Calculated properties

crystal & system & method & remark & molecular adsorption energy (negative if bound) [eV] \\
\hline
a-SiO$_2$ with an OH site density of 4.1 sites/nm² & trichloro(cyclopentadienyl)hafnium adsorbed on a full inhibitor layer of acetic acid (bound by AcOH + OH* → C2H3O2* + H2O; 3.4 per nm²), less one molecule per cell,, 1.45 nm² supercell & r2SCAN+rVV10 & not checked against measurements; one patch of a glass that a learned potential made; the slab has a lower form & -0.94 \\